Computed values

Formula, Space group, System, Theory, Result
weberite-type La3TaO7, Cmcm, +1% uniaxial strain along [100], DFT-r2SCAN, longest distance from Ta to its first shell of neighbours 1.997 Å; mean transverse strain -0.391 %
Ta2O5, Cmmm, -, DFT-r2SCAN, longest distance from Ta to its first shell of neighbours 2.205 Å